{"formula": "Ba4CaF10", "sg": "I4/m", "case": "(101) surface, 10.2 Å film", "xc": "HSE06", "ionization potential [eV]": 8.4}
{"formula": "yttrium orthoaluminate (YAlO₃)", "sg": "Pmc2₁", "xc": "PBEsol", "ΘD (elastic) [K]": 596.3}
{"formula": "Cu1 In1 Ni2", "sg": "I-4m2", "xc": "PBEsol", "cell volume per atom [Å3/atom]": 13}
{"formula": "Ag1 Mo5 Nb1 Pt1", "sg": "Pmm2", "xc": "r2SCAN", "unit-cell edge length a [angstrom]": 5.021, "unit-cell edge length b [angstrom]": 5.035, "cell parameter along the c axis [angstrom]": 5.039}
{"formula": "Ta3Nb3Pt2", "sg": "R32", "case": "(10-10) surface, 4.2 Å film", "xc": "r2SCAN", "vacuum work function [eV]": 3.9}
{"formula": "Sr4Zn3Si", "sg": "Pmm2", "case": "neutral Zn vacancy (site 3 of 3), 32-atom cell, from the pure elements", "xc": "PET-OMat-S (machine-learned potential)", "E_f [eV]": 0.7}
{"formula": "Y6SbP2Se3", "sg": "P-1", "case": "Br substituting for P, 1 in 6", "xc": "r2SCAN", "unit-cell edge length a [angstrom]": 4.112, "unit-cell edge length b [angstrom]": 8.269, "cell parameter along the c axis [angstrom]": 9.240, "average of the 6 shortest interatomic distances from the doping site [angstrom]": 3.076, "per-atom volume change ΔV/V0 [%]": 0.719}
{"formula": "Ba3Ga2Si4", "sg": "C2/m", "case": "(001) surface, 8.8 Å film", "xc": "PBEsol", "vacuum work function [eV]": 3.5}
{"formula": "(101) Co2 Cu5 surface", "sg": "I4/mmm", "case": "10.0 Å film", "xc": "MEAM (force field)", "surface energy σ [J/m2]": 1.6}
{"formula": "(001) Sn1 Ta1 surface", "sg": "P2₁3", "case": "10.8 Å film", "xc": "optB88-vdW", "density of electronic states g(E) within roughly 0.2 eV on either side of the Fermi level [states/eV per atom]": 0.554}
{"formula": "Ag2 Cl4 Cu1 Li1", "sg": "I-42m", "xc": "PBEsol", "computed VBM–CBM gap [eV]": 1.0}
{"formula": "Y4Bi2AsTe", "sg": "P2/m", "xc": "r2SCAN+D3(BJ)", "density of electronic states g(E) within roughly 0.4 eV on either side of the Fermi level [states/eV per atom]": 0.300}
{"formula": "(001) Ag5 Al6 surface", "sg": "C2/m", "case": "13.3 Å film", "xc": "PET-OMat-S (machine-learned potential)", "surface energy σ [J/m2]": 1.0}
{"formula": "S5 Se5 Sn3 Zr2", "sg": "Cm", "case": "free-standing 2D crystal, 1 layer", "xc": "LDA", "E_vac − E_CBM [eV]": 6.2}
{"formula": "Pd5PtB4", "sg": "C2", "xc": "r2SCAN+rVV10", "remark": "doubtful: it includes the strain energy of another functional's geometry", "formation energy [eV atom⁻¹]": -0.2}
{"formula": "Ag2 B1 In1 Se4", "sg": "I-4", "xc": "HSE06", "computed largest energy gap near the Fermi level [eV]": 1.520, "computed ε(lowest unoccupied) − ε(highest occupied) [eV]": 1.520}
{"formula": "NpPd2Si2", "sg": "I4/mmm", "xc": "r2SCAN", "remark": "not the ground state", "net magnetic moment μ [μ_B/atom]": 0.8}
{"formula": "zirconium pentatelluride (ZrTe₅)", "sg": "Cmcm", "case": "scandium-on-zirconium substitution (Sc(Zr)), 1 in 6", "xc": "r2SCAN+rVV10", "remark": "doubtful", "substitution energy E_sub [eV]": 0.1}
{"formula": "(110) Bi1 Cu1 F2 S1 surface", "sg": "Cmcm", "case": "11.0 Å film", "xc": "AM05", "ionization potential [eV]": 5.5}
{"formula": "(11-20) Al1 Ga3 P2 Sb2 surface", "sg": "R3m", "case": "6.1 Å film", "xc": "HSE06", "E_vac − E_CBM [eV]": 4.7}
{"formula": "Ag1 Ni2 Sn1", "sg": "Ama2", "xc": "PBEsol", "ΘD (elastic) [K]": 284.6}
{"formula": "WMoS4", "sg": "Pc", "case": "sheet, 1 layer", "xc": "r2SCAN+D3(BJ)", "E_vac − E_CBM [eV]": 4.2}
{"formula": "Sc2Ag3Ga2", "sg": "C2/m", "case": "Hg substituting for Ga, 1 in 8", "xc": "LDA", "remark": "doubtful: it includes the strain energy of another functional's geometry", "substitution energy E_sub [eV]": 0.7}
{"formula": "Ta1 W3", "sg": "Immm", "xc": "LDA", "density of electronic states g(E) within roughly 0.2 eV on either side of the Fermi level [states/eV per atom]": 0.378, "average vF [10⁵ m/s]": 7.861}